| crystal | system | method | remark | result |
|---|---|---|---|---|
| Si(100)-(2×1), with one H on each dimer atom | etch step H2O2(g) → H2O (near the surface, with no covalent bond to it) + O (on a further Si and a further Si), with the surface's Si-Si parted (the first reaction of H2O2 near the Si-Ge back bond of (*Ge)2(*GeH)SiH; Ge in place of three of the site's Si neighbours), 1.18 nm² cell | rev-vdW-DF2//r2SCAN+rVV10 | not checked against measurements | adsorption energy before reaction (negative if bound) -0.26 eV; reaction energy (from the separated reactants to the product) -4.63 eV |
| OH-terminated α-cristobalite SiO$_{2}$(101) with 4.9 OH nm⁻² as single silanols | reaction O-SiH2I* + H → O-SiH2* + HI (ligand's removal by a hydrogen atom; following O-H* + SiH2I2 → O-SiH2I* + HI; the grafted Si is bonded to one O of the surface), simulation cell of area 1.63 nm² | RPBE//r2SCAN+rVV10 | not checked against measurements; no other adsorption site was searched | adsorption energy before reaction (negative if bound) 0.08 eV |
| Si(001)-(2×1):H surface with SB steps of the rebonded type, bare only at the reaction site | reaction Si2H6(g) → Si2H5* + H* (dissociative adsorption; Si2H5 goes to the Ge atom and H to the Si atom) at two neighbouring rebonded atoms at a step's foot (bare Si and bare Ge), surface supercell of 4.73 nm² | r2SCAN+rVV10 | not checked against measurements | adsorption energy before reaction (negative if bound) -0.53 eV; reaction energy (from the separated reactants to the product) -2.44 eV |